DFT results

crystal; space group; method; result; measured
HgBO2; No. 64; r2SCAN+rVV10; "ρ 7.75 g/cm³; cohesive energy Ec 4.92 eV atom⁻¹"; -
Ca5Pd2N6; No. 139; PBE; "ρ 4.12 g/cm³; signed distance to the hull of all other phases (positive above) 112 meV atom⁻¹; cohesive energy Ec 4.22 eV atom⁻¹; N(EF) 0.61 per eV per atom"; -
BiCrOS2; No. 62; PBE; "ρ 6.44 g/cm³; signed distance to the hull of all other phases (positive above) 124 meV atom⁻¹; cohesive energy Ec 4.02 eV atom⁻¹"; -
BeMnF4; No. 141; r2SCAN+U; "ρ 3.61 g/cm³; signed distance to the hull of all other phases (positive above) -3 meV atom⁻¹"; -
Y7CoI12; No. 148; r2SCAN+U+rVV10; "ρ 5.04 g/cm³; signed distance to the hull of all other phases (positive above) -3 meV atom⁻¹"; -
Li2CrO4; No. 31; r²SCAN; "ρ 2.46 g/cm³; signed distance to the hull of all other phases (positive above) 20 meV atom⁻¹; cohesive energy Ec 4.69 eV atom⁻¹"; Li2CrO4 (phenacite structure, R-3): density = 2.426 g/cm³
RhSbTe; P213; PBE; "ρ 8.60 g/cm³; signed distance to the hull of all other phases (positive above) -55 meV atom⁻¹; cohesive energy Ec 4.10 eV atom⁻¹"; RhSbTe (pyrite type): density = 8.96 g/cm³ (298 K, X-ray density)
NbMoH2; P-6m2; r²SCAN; "ρ 8.45 g/cm³; signed distance to the hull of all other phases (positive above) 170 meV atom⁻¹; cohesive energy Ec 4.22 eV atom⁻¹; N(EF) 0.55 per eV per atom"; -
1:2 ordered perovskite Ba3CaNb2O9; -; r²SCAN; "ρ 5.87 g/cm³; signed distance to the hull of all other phases (positive above) -57 meV atom⁻¹; cohesive energy Ec 6.36 eV atom⁻¹"; -
SmAsS; Pnma; PBE; "ρ 6.46 g/cm³; signed distance to the hull of all other phases (positive above) -89 meV atom⁻¹; N(EF) 0.01 per eV per atom"; -
LiTbMg4; No. 216; r²SCAN; "ρ 2.91 g/cm³; signed distance to the hull of all other phases (positive above) 110 meV atom⁻¹; N(EF) 0.82 per eV per atom"; -
Mg2Ni6B; No. 225; r²SCAN; "ρ 6.79 g/cm³; signed distance to the hull of all other phases (positive above) 6 meV atom⁻¹; cohesive energy Ec 4.40 eV atom⁻¹; N(EF) 0.78 per eV per atom"; -
Nb7Ir6B7; No. 174; PBE; "ρ 12.46 g/cm³; signed distance to the hull of all other phases (positive above) 79 meV atom⁻¹; cohesive energy Ec 7.48 eV atom⁻¹; N(EF) 0.52 per eV per atom"; -
RbLa2AgSe4; No. 166; r2SCAN+rVV10; "ρ 5.53 g/cm³; signed distance to the hull of all other phases (positive above) 47 meV atom⁻¹; cohesive energy Ec 4.68 eV atom⁻¹"; -
BaPt2Bi; No. 194; r²SCAN; "ρ 11.17 g/cm³; signed distance to the hull of all other phases (positive above) 159 meV atom⁻¹; cohesive energy Ec 4.52 eV atom⁻¹; N(EF) 0.41 per eV per atom"; -
Zr3Ir; No. 223; PBE; "ρ 9.74 g/cm³; cohesive energy Ec 6.93 eV atom⁻¹; N(EF) 1.25 per eV per atom"; -